{"compound": "lithium iodide Li7I8", "space_group": "Cm, monoclinic", "method": "r2SCAN+D4", "lowest optical phonon frequency at Γ [cm-1]": 11, "maximum zone-center phonon frequency with LO-TO splitting [cm-1]": 409, "lowest principal static relative permittivity": 10.71}
{"compound": "yttrium titanium ruthenium oxide YTiRuO6", "space_group": "Pna21, orthorhombic", "method": "r2SCAN", "lowest optical phonon frequency at Γ [cm-1]": 88}
{"compound": "ordered Ba0.25Sr0.75MnO3", "space_group": "P-3m1, trigonal", "method": "r2SCAN+U", "lowest optical phonon frequency at Γ [cm-1]": -17}
{"compound": "CmTiMoO6", "space_group": "Pna21, orthorhombic", "method": "r2SCAN+U", "lowest optical phonon frequency at Γ [cm-1]": 60}